Within DFT (r2SCAN), orthorhombic AlMgCsH₆ [Imma] is found to have an average QTAIM atomic volume of Cs of 34.5 Å3, an average QTAIM atomic volume of Mg of 5.9 Å3, an average QTAIM atomic volume of Al of 4.6 Å3 and an average QTAIM atomic volume of H of 11.5 Å3.
Within r²SCAN+rVV10, monoclinic V₂AuTe₆ [C2/m] is found to have an average QTAIM atomic volume of Au of 24.7 Å3, an average QTAIM atomic volume of V of 11.7 Å3 and an average QTAIM atomic volume of Te of 31.7 Å3.
BaMg9Pt2 [I41/amd] was studied in DFT (r2SCAN), where its average QTAIM atomic volume of Ba equals 31.0 Å3, its average QTAIM atomic volume of Mg equals 13.0 Å3 and its average QTAIM atomic volume of Pt equals 60.2 Å3.
perovskite thallium manganese trifluoride was studied in r²SCAN+U, where its average QTAIM atomic volume of Tl equals 25.8 Å3, its average QTAIM atomic volume of Mn equals 9.6 Å3 and its average QTAIM atomic volume of F equals 13.6 Å3.
Within r²SCAN+U+rVV10, monoclinic cupric tetrafluoroborate [C2/m] is found to have an average QTAIM atomic volume of Cu of 9.5 Å3, an average QTAIM atomic volume of B of 1.0 Å3 and an average QTAIM atomic volume of F of 14.0 Å3.
Within DFT (r2SCAN), SnW2O8 [P2/c] is found to have an average QTAIM atomic volume of Sn of 9.8 Å3, an average QTAIM atomic volume of W of 9.1 Å3 and an average QTAIM atomic volume of O of 13.4 Å3.
cubic IrRbCs₂Br₆ [Fm3̄m] was studied in r²SCAN+rVV10, where its average QTAIM atomic volume of Cs equals 42.1 Å3, its average QTAIM atomic volume of Rb equals 25.1 Å3, its average QTAIM atomic volume of Ir equals 16.2 Å3 and its average QTAIM atomic volume of Br equals 38.6 Å3.
cubic Mg₂Sc₆CS [Fm3̄m] was studied in DFT (r2SCAN), where its average QTAIM atomic volume of Sc equals 16.3 Å3, its average QTAIM atomic volume of Mg equals 33.9 Å3, its average QTAIM atomic volume of C equals 21.8 Å3 and its average QTAIM atomic volume of S equals 26.7 Å3.
Within DFT (r2SCAN), Sr8Rh2Pd [P-1] is found to have an average QTAIM atomic volume of Sr of 34.9 Å3, an average QTAIM atomic volume of Rh of 52.7 Å3 and an average QTAIM atomic volume of Pd of 58.3 Å3.
rhombohedral In₂Cu₉Hf [R3̄m] was studied in DFT (r2SCAN), where its average QTAIM atomic volume of Hf equals 14.9 Å3, its average QTAIM atomic volume of Cu equals 12.9 Å3 and its average QTAIM atomic volume of In equals 18.0 Å3.
La5NiGe2 [Pbam] was studied in DFT (r2SCAN), where its average QTAIM atomic volume of La equals 26.4 Å3, its average QTAIM atomic volume of Ni equals 28.2 Å3 and its average QTAIM atomic volume of Ge equals 35.5 Å3.
trigonal MgCoO₂H₂Cl₂ [P3m1] was studied in r²SCAN+U+rVV10, where its average QTAIM atomic volume of Mg equals 5.2 Å3, its average QTAIM atomic volume of Co equals 10.2 Å3, its average QTAIM atomic volume of O equals 15.5 Å3, its average QTAIM atomic volume of H equals 2.1 Å3 and its average QTAIM atomic volume of Cl equals 24.6 Å3.